First-principles data

Task: estimate the PBEsol result for a (110)-cut slab of CrCo (roughly 9 Å in thickness, a {100} face of the cubic parent, outermost chromium substituted with manganese) (remark: doubtful).
Answer: average nearest-neighbor distance 2.418 angstrom, thickness d from the bottommost to the topmost atom 6.954 angstrom and shortest interatomic distance between a substituted site and the remainder of the film 2.447 angstrom

Q: What does PBEsol give for the (11-20) surface of rhombohedral NaBiTe2 (No. 160) (10.5 Å thick)?
A: The surface energy σ is 0.0 J/m².